Simulation summary

DFT (r2SCAN) gives cubic TiRuTe (F4̄3m, No. 216) (remark: signs depend on the cell's orientation) a nonlinear optical coefficient d14 of -32.1 pm/V.
r2SCAN + spin-orbit coupling predicts that n-type carriers in NASICON-type lithium titanium phosphate (remark: The electrons are so heavy that they may hop rather than move in bands, which the calculation assumes) has a thermopower at 600 K for a doping level of 1e+18 cm⁻³ of -820 uV/K, a thermopower at 600 K for a doping level of 1e+19 cm⁻³ of -621 uV/K, a thermopower at 600 K for a doping level of 1e+20 cm⁻³ of -423 uV/K and a thermopower at 600 K for a doping level of 1e+21 cm⁻³ of -226 uV/K.
r2SCAN+U predicts that orthorhombic perovskite yttrium cobaltite has an rms atomic displacement of yttrium per Cartesian direction at 298 K of 0.061 Å, an rms atomic displacement of cobalt per Cartesian direction at 298 K of 0.050 Å and an rms atomic displacement of oxygen per Cartesian direction at 298 K of 0.068 Å.
r2SCAN+rVV10 predicts that orthorhombic Ca₃Te₂Se (Immm, No. 71) (at T = 600 K) has a phonon thermal conductivity (κ_ph) of 3.3 W/m-K, a κ_L (isotopically pure) of 3.3 W/m-K, a κ_lat (grain size 100 nm) of 2.2 W/m-K, a lattice contribution to the thermal diffusivity of 2.4 mm²/s, a heat capacity at constant volume (C_v) of 1.37 MJ/(m³ K) and a heat-capacity-weighted anharmonic linewidth (% of frequency) of 5.0.